DFT results

Task: estimate the MACE-MPA-0 (machine-learned potential) result for a V_N⁰ center in zincblende gallium mononitride (N-rich case, periodic cell with 32 atoms).
Answer: formation enthalpy 3.40 eV